Computed values

Within DFT (r2SCAN), H_i–P_Si in 4H-CSi (at the h site of Si, total magnetic moment 0 μ_B for q = +2 and 1 μ_B for q = +1, metastable configuration for q = +2) (remark: one charge is never the lowest (negative U); the pair isn't bound at some charges; one vibration describes it poorly; such barriers missed their lab check, and real ones can be far lower) is found to have a classical capture barrier from the configuration-coordinate curves (hole capture at charge +1) of 0.01 eV.

Within HISS, H_i–Ge_Ga in wurtzite GaN [P63mc, no. 186] (N↑ − N↓ equivalent to 0 μB at q = +2 and 1 μB at q = +1, higher-lying local minimum at q = +2) (remark: one charge is never the lowest (negative U); the pair isn't bound at some charges; from an extrapolated curve; such barriers missed their lab check, and real ones can be far lower) is found to have a classical capture barrier from the configuration-coordinate curves (electron capture at charge +2) of 0.11 eV, a Marcus capture barrier (electron capture at charge +2) of 0.03 eV and a Marcus capture barrier (hole capture at charge +1) of 0.12 eV.